Simulation summary

DFT (LDA) predicts that the (001) FeB-type HfSi surface (7.8 Å film) has a surface energy per unit area of 2.70 J m-2.
MACE-MPA-0 (machine-learned potential) gives B substituting for C in HfTiC2 [R-3m] (1 in 14) an energy of substitution of 1.38 eV.
PET-MAD-S 1.6 (machine-learned potential) predicts that a neutral Si vacancy (site 1 of 2) in trigonal Pd₆GeSi₂ [P3] (27-atom cell, from the pure elements) has a ΔE_f of 2.20 eV.
DFT (PBEsol) gives orthorhombic WSnO₄ [Cmmm] a density of states within about 0.2 eV of the Fermi energy of 0.423 states/eV per atom.
DFT (PBE) gives Ni3Zn2Al [P4/mmm] a lattice parameter along the a axis of 2.771 Å, a c-axis lattice parameter of 9.447 Å, a calculated density of 7.644 g/cm^3, an average nearest-neighbor distance ⟨d_NN⟩ of 2.498 Å and a min. internuclear distance of 2.476 Å.
PBE0@PBE predicts that orthorhombic Ta₂O₅ [Cmmm] has a calculated widest gap in the density of states around E_F of 4.609 eV and a calculated energy gap between occupied and unoccupied states of 4.609 eV. Experimentally, Ta2O5 (phase not stated) has a band gap of 3.9 eV.
DFT (LDA) predicts that the (11-20) hexagonal La₂O₃ surface [P-3m1] (9.8 Å film) has a calculated E_g of 2.82 eV. When bulk La2O3 (P-3m1) is measured, the band gap is 6.0 eV (approximate).
DFT (PBE) predicts that a (001)-oriented slab of Ni₂Cu₃ (about 13 Å thick ({110} on the underlying cubic axes)) has a net magnetization of 0.04 μB/atom.
DFT (PBE) predicts that a Sb-for-Zr substitution in tetragonal BaSrHfZrO₆ [P4/mmm] (1 in 4) (remark: doubtful) has a total magnetic moment per cell of 0.107 μB and a max. atomic spin moment m_s of 0.030 μB.
DFT (PBEsol) predicts that trigonal In₂GaP₃ [P3m1] has a mean atomic volume of 23.6 Å³ per atom.
DFT (PBE) gives cubic Ba₂AgSb [Fm-3m] a lattice parameter along the a axis of 8.350 Å, a calculated density of 5.754 g/cm^3, an average nearest-neighbor distance ⟨d_NN⟩ of 3.616 Å and a min. internuclear distance of 3.616 Å.
PBE+D3(BJ) gives neutral O in an interstitial position in trigonal InGa₃S₄ [P3m1] (32-atom cell) a maximum atomic displacement in the host lattice of 0.473 Å.